{"formula": "an isolated pair of neutral Ta and Hg atoms", "case": "lowest electronic state found, spin-unrestricted", "xc": "scalar-relativistic LDA", "remark": "unlike r2SCAN's", "2M_S at R = 0.8 Å": 3, "2M_S at R = 2.2 Å": 3, "2M_S at R = 2.4 Å": 3, "2M_S at R = 2.6 Å": 3}